Calculated properties

- LiBa3Ti5Ta3O21 (Cmc21): r2SCAN meta-GGA bulk modulus 155 GPa
- RuAsTe (P21/c): HSE06 hybrid DFT largest eigenvalue of the κ_l tensor at 300 K (HSE06 + BTE) 28.70 W/m·K
- Ga2AlN3 (Cmc2_1, No. 36): an optimally tuned hybrid (PBE-based, with a spin-orbit correction) calculated E_g,dir − E_g,fund (OT hybrid functional) 0.00 eV
- CuSn2 (Fm-3m, No. 225): Ziman's formula (on r2SCAN's electron-phonon coupling, with PBEsol's spin-orbit correction) relative increase in electron-phonon resistivity with temperature at 300 K in r²SCAN (spin-orbit correction included, if any) 0.344 % per K
- L10 FeNi (P4/mmm), (201) surface: r2SCAN meta-GGA surface formation energy 2.6 J/m²
- Li6ZnO4 (P4_2/nmc, No. 137): Boltzmann equation in r2SCAN relative coherence contribution to the lattice thermal conductivity at 300 K (BTE, r2SCAN) 12.29 %, ratio of maximum to minimum directional lattice thermal conductivity at 300 K from the Boltzmann transport equation with the r2SCAN functional 1.10, worst-direction phonon thermal conductivity k_ph at 300 K (Boltzmann transport, r2SCAN) 5.64 W/m·K, mean fractional phonon linewidth at T = 300 K from r²SCAN Boltzmann transport calculations 2.65 %, directionally averaged lattice contribution to the thermal conductivity at 300 K (DFT, r2SCAN) 5.83 W/m·K
- CuMg14ZnO16 (Cmmm, No. 65): r2SCAN+U G 123 GPa, Young's modulus 296 GPa
- Ga2BiSb (I-42d, No. 122), wavelength: 633, thickness: 10: DFT (PBEsol) (remark: only rough, in a semimetal) ω_p,mid/ω_p,max (principal values) 1
- AgMg2GaTe4 (Pmn21), temperature: 300: Boltzmann equation in r2SCAN+rVV10 average κ_L at 300 K (BTE, r2SCAN) 1.99 W/m·K, κ_lat along the lowest-conductivity axis (T = 300 K, r2SCAN+rVV10) 1.84 W/m·K, r2SCAN+rVV10 anisotropy ratio (max/min) of the lattice thermal conductivity at 300 K 1.18, mean phonon Γ/ω (r2SCAN+vdW, 300 K) 1.7 %, relative coherence contribution to the lattice thermal conductivity at 300 K (BTE, r2SCAN) 4.22 %
- LiMgAg3 (P21/m), (20-1) surface: r2SCAN meta-GGA surface formation energy 0.9 J/m²
- Sc5Se4S (I4/m, No. 87): r2SCAN, for the best-conducting or the mean polarisation lowest plasmon excitation energy (polarization-averaged or polarized along the best-conducting direction) 2.30 eV
- Y4NiAu3 (Pmm2, No. 25): r2SCAN meta-GGA E_form -0.8 eV atom⁻¹
- olivine-type LiScGeO4: r2SCAN+U calculated band gap 4.8 eV
- B1 yttrium nitride: r2SCAN meta-GGA κ_L along a at 300 K (BTE, r2SCAN) 21.26 W/m·K, b-axis lattice thermal conductivity at 300 K from the Boltzmann transport equation with r2SCAN 21.26 W/m·K, lattice thermal conductivity along the c axis at 300 K (BTE, r2SCAN) 21.26 W/m·K, κ-weighted median phonon MFP (r2SCAN, BTE, 300 K) 36.4 nm, lattice contribution to the thermal conductivity at 300 K (directional average, single isotope per element, r2SCAN + BTE) 21.26 W/m·K, proportion of heat-carrying phonon scattering due to four-phonon interactions in an r2SCAN BTE calculation at 300 K 7.6 %
- NaCd2InS4 (Pmn2_1, No. 31): HSE06 hybrid DFT E_form -0.9 eV atom⁻¹
- L21 Cu2HfAl: r2SCAN, from the optical spectrum Drude plasma frequency 5.83 eV